{"compound": "CdSnAsSb", "space_group": "Cc", "method": "SevenNet-0 (machine-learned potential)", "lowest zone-centre optic mode frequency (negative when imaginary) [cm-1]": 39.02}
{"compound": "tetragonal Ag1 Mg1 Sn2 Sr1", "space_group": "#119", "system": "-1.5% strain applied along the [001] axis", "method": "HSE06", "lowest zone-centre optic mode frequency (negative when imaginary) [cm-1]": 40.42}
{"compound": "tetragonal Ag3 Bi1 Se4", "space_group": "#121", "method": "PET-OMAD-S (machine-learned potential)", "lowest zone-centre optic mode frequency (negative when imaginary) [cm-1]": 31.94}
{"compound": "rhombohedral In2 Mg2 O5", "space_group": "#160", "system": "+1.5% strain applied along the [0001] axis", "method": "PBEsol", "lowest zone-centre optic mode frequency (negative when imaginary) [cm-1]": 62.20, "mean high-frequency relative permittivity": 4.101, "polarization-averaged long-wavelength refractive index": 2.025, "extraordinary minus ordinary refractive index": -0.054}
{"compound": "rhombohedral Ge1 S3 Sn1", "space_group": "#148", "method": "r²SCAN+rVV10", "remark": "doubtful: it relaxed to a cell whose proportions differ from the given one's by over 8%", "lowest zone-centre optic mode frequency (negative when imaginary) [cm-1]": 73.45}
{"compound": "trigonal I1 Li1", "space_group": "#164", "method": "rVV10", "lowest zone-centre optic mode frequency (negative when imaginary) [cm-1]": 45.42}
{"compound": "tetragonal ordered TiZn0.75Hg0.25", "space_group": "#139", "method": "HSE06", "lowest zone-centre optic mode frequency (negative when imaginary) [cm-1]": 95.18}
{"compound": "rhombohedral As2 Ca1 Cu4", "space_group": "#166", "system": "shear strain of +4.5% between the [0001] and [1-100] directions", "method": "PBEsol", "lowest zone-centre optic mode frequency (negative when imaginary) [cm-1]": 64.95}
{"compound": "In2Al3PAs4", "space_group": "I-4m2", "method": "LDA", "lowest zone-centre optic mode frequency (negative when imaginary) [cm-1]": 48.41}
{"compound": "monoclinic Cd1 Cu2 Ge1 S1 Se3", "space_group": "#8", "system": "P = 2 GPa", "method": "PET-OMat-S (machine-learned potential)", "lowest zone-centre optic mode frequency (negative when imaginary) [cm-1]": 39.19}
{"compound": "Li3InAl2Te6", "space_group": "I-4", "method": "PBEsol", "lowest zone-centre optic mode frequency (negative when imaginary) [cm-1]": 30.95, "mean high-frequency relative permittivity": 6.669, "polarization-averaged long-wavelength refractive index": 2.582, "extraordinary minus ordinary refractive index": 0.079}
{"compound": "hexagonal F6 In1 Th1 Tl1", "space_group": "#174", "system": "(0001) biaxial strain, ε = +3%", "method": "PET-OMat-S (machine-learned potential)", "lowest zone-centre optic mode frequency (negative when imaginary) [cm-1]": -35.57}
{"compound": "tetragonal Cu2 Mg1 S4 Si1", "space_group": "#121", "system": "(001) biaxial strain, ε = +0.75%", "method": "r²SCAN+D3(BJ)", "lowest zone-centre optic mode frequency (negative when imaginary) [cm-1]": 87.97, "mean high-frequency relative permittivity": 6.076, "polarization-averaged long-wavelength refractive index": 2.465, "extraordinary minus ordinary refractive index": 0.069}
{"compound": "trigonal ordered K1.5Na0.5Mo0.5W0.5O4", "space_group": "#156", "method": "HSE06", "lowest zone-centre optic mode frequency (negative when imaginary) [cm-1]": -29.16}
{"compound": "LiGaS2", "space_group": "I-42d", "method": "r2SCAN", "lowest zone-centre optic mode frequency (negative when imaginary) [cm-1]": 122.3, "mean high-frequency relative permittivity": 4.569, "polarization-averaged long-wavelength refractive index": 2.138, "extraordinary minus ordinary refractive index": 0.063}
{"compound": "rhombohedral F6 Hg1 Pb1", "space_group": "#148", "method": "HSE06", "lowest zone-centre optic mode frequency (negative when imaginary) [cm-1]": 64.78}